First-principles data

DFT (PBEsol) run on ordered Sn₀.₂Ge₀.₈ in Cm, neutral point defect V_Ge (site 6 of 8), supercell of 30 atoms finished: density of states within about 0.4 eV of the Fermi level = 0.228 states/eV per atom
r2SCAN+rVV10 run on TiMn₂Al in P4/mmm (remark: doubtful) finished: density of states within about 0.4 eV of the Fermi level = 0.553 states/eV per atom, spin polarisation near the Fermi level = -32.02 %, largest spin moment on one atom = 2.581 μB
r2SCAN meta-GGA run on NbPdAu₇ in Imm2 finished: density = 16.82 g/cm³, mean distance to the nearest neighbour = 2.822 Å, lattice constant a = 4.015 Å, lattice constant b = 8.798 Å, lattice constant c = 8.821 Å, mean distance from Pd to its 12 nearest neighbours = 2.901 Å
PET-OMat-S (machine-learned potential) run on Ta₃Ir₄Al in P4/mmm finished: volume = 15.5 Å³ per atom
DFT (PBEsol) run on (100)-oriented Ru₅Ir₄ surface in I4/mmm, 16.1 Å thick film finished: surface energy = 3.46 J/m²
DFT-LDA run on (100)-oriented VAu₃ surface in P4/nmm, 4.7 Å thick film finished: work function = 4.78 eV
DFT (PBEsol) run on MnInSn in P4/mbm finished: density = 8.330 g/cm³, mean distance to the nearest neighbour = 2.706 Å, lattice constant a = 6.520 Å, lattice constant c = 5.411 Å, mean distance from Mn to its 10 nearest neighbours = 2.749 Å
r2SCAN meta-GGA run on CrP₂ (chromium diphosphide) in C2/m, (100) slab, 7.1 Å thick film finished: density of states within about 0.2 eV of the Fermi level = 0.481 states/eV per atom
DFT (PBEsol) run on Pu₂Ir in P31m, point defect Cu_Ir (site 2 of 2), 1-in-9 replacement finished: density of states within about 0.4 eV of the Fermi level = 3.231 states/eV per atom, spin polarisation near the Fermi level = 79.07 %, net spin moment of the cell = 101.2 μB, largest spin moment on one atom = 5.100 μB
PBEsol+D3(BJ) run on ordered GaSe₀.₂₅S₀.₇₅ in C2/m, atomically thin sheet, 1L finished: ionization potential = 6.05 eV
HSE06 hybrid DFT run on RuB2 in Pmmn, Sn substituting for Ru, 1 in 8 finished: density of states within about 0.4 eV of the Fermi level = 0.215 states/eV per atom
r2SCAN+SOC run on Mg₂Pd in I4₁/amd finished: density of states within about 0.4 eV of the Fermi level = 0.374 states/eV per atom
PET-MAD-S 1.6 (machine-learned potential) run on (110)-oriented zincblende beryllium polonide surface in F4̄3m, 10.3 Å thick film finished: surface energy = 0.41 J/m²
PBEsol+D3(BJ) run on (100)-oriented Cd₃S₂Te surface in Imm2, 6.4 Å thick film finished: electron affinity = 4.01 eV
HSE06 hybrid DFT run on HfTiNbSi₆ in Imm2 (remark: doubtful: it includes the strain energy of another functional's geometry) finished: formation energy = -0.38 eV per atom
r2SCAN meta-GGA run on BaIrRhSi2 in I-4m2 finished: density of states within about 0.2 eV of the Fermi level = 0.228 states/eV per atom